Calculated properties

## B₄N₃Sb in P3m1, #156
GGA-PBEsol results
ΔEf: -0.29 eV atom⁻¹

## SrTi2SnO6 in P4/mmm
GGA-PBEsol results
ΔEf: -2.80 eV atom⁻¹

## GaSb3Se2Te4 in Cm
PET-MAD-S 1.6 (machine-learned potential) results
ΔEf: -0.23 eV atom⁻¹

## Ge₃Si₅ in P3m1, #156
PET-MAD-S 1.6 (machine-learned potential) results
ΔEf: 0.02 eV atom⁻¹

## SbPbS2 in P63/mmc
r2SCAN+rVV10 results
remark: doubtful: it includes the strain energy of another functional's geometry
ΔEf: -0.16 eV atom⁻¹

## MoV₂TaS₆ in R3, #146
GGA-PBE results
remark: doubtful
ΔEf: -0.84 eV atom⁻¹

## GeSb₂Se₂Te₂ in R3m, #160
rVV10 results
ΔEf: -0.19 eV atom⁻¹

## AgRbS in I4/mmm, #139
PW91 results
remark: doubtful: it includes the strain energy of another functional's geometry
ΔEf: -0.72 eV atom⁻¹

## Cu₂AgCo in P2, #3
PW91 results
remark: doubtful: it includes the strain energy of another functional's geometry
ΔEf: 0.27 eV atom⁻¹

## BiPd₂La₂ in P4/mbm, #127
rSCAN results
remark: doubtful: it includes the strain energy of another functional's geometry
ΔEf: -0.96 eV atom⁻¹

## Al₆PN₅ in P31m, #157
r2SCAN meta-GGA results
ΔEf: -1.35 eV atom⁻¹

## Ti₂SSe₂Te in P3m1, #156
r2SCAN+D3(BJ) results
ΔEf: -1.12 eV atom⁻¹

## SnLa₂SrO₆ in P2₁/c, #14
SevenNet-0 (machine-learned potential) results
ΔEf: -2.74 eV atom⁻¹

## Sn₂SSe in R-3m, #166
GGA-PBE results
ΔEf: -0.41 eV atom⁻¹

## YLaMgO₄ in I4mm, #107
DFT-LDA results
remark: doubtful: it includes the strain energy of another functional's geometry
ΔEf: -3.35 eV atom⁻¹

## CuMgO₂ in Pmn2₁, #31
SevenNet-0 (machine-learned potential) results
ΔEf: -1.52 eV atom⁻¹

## SrHg2 in P6/mmm
r2SCAN meta-GGA results
ΔEf: -0.56 eV atom⁻¹

## Ni₃Ru₃WTi in Pmm2, #25
PET-OMat-S (machine-learned potential) results
ΔEf: -0.20 eV atom⁻¹

## Cs2NaAuCl6 in I4/mmm
MACE-MPA-0+D3(BJ) (machine-learned potential) results
ΔEf: -1.49 eV atom⁻¹

## Sn₇C in P-43m, #215
GGA-PBE results
ΔEf: 0.40 eV atom⁻¹

## La₂MgSiO₆ in P4/mmm, #123
SevenNet-l3i5 (machine-learned potential) results
ΔEf: -3.01 eV atom⁻¹

## SnPbY₂O₆ in R-3, #148
GGA-PBEsol results
ΔEf: -2.50 eV atom⁻¹

## TiMgO₃ in I4/mcm, #140
GGA-PBE results
ΔEf: -2.71 eV atom⁻¹
measured: TiMgO3 (R-3): formation enthalpy = -1571.1 kJ/mol (298 K)

## TiHfN₂ in P3m1, #156
optB86b-vdW results
remark: doubtful: it includes the strain energy of another functional's geometry
ΔEf: -1.95 eV atom⁻¹

## Ga₅In₂P₂Sb₅ in Cm, #8
PET-OMAD-S (machine-learned potential) results
ΔEf: -0.13 eV atom⁻¹

## Al₂BiLaO₆ in P-3m1, #164
WC results
remark: doubtful: it includes the strain energy of another functional's geometry
ΔEf: -2.57 eV atom⁻¹

## Mn₂Na₇Sb₅ in P2₁/m, #11
GGA-PBE results
ΔEf: -0.26 eV atom⁻¹

## MoWSe₂Te₂ in P3m1, #156
GGA-PBEsol results
remark: doubtful: it includes the strain energy of another functional's geometry
ΔEf: -0.37 eV atom⁻¹

## ZrCaO₃ in P4mm, #99
GGA-PBE results
ΔEf: -3.20 eV atom⁻¹
measured: ZrCaO3 (perovskite, Pnma): formation enthalpy = -1766.9 kJ/mol (298.15 K)

## Nb₂LaKO₆ in P4/mmm, #123
GGA-PBE results
ΔEf: -2.92 eV atom⁻¹

## Ni2HgSn in P-3m1
GGA-PBEsol results
ΔEf: -0.12 eV atom⁻¹

## LaSc₂ in Fd-3m, #227
AM05 results
ΔEf: 0.29 eV atom⁻¹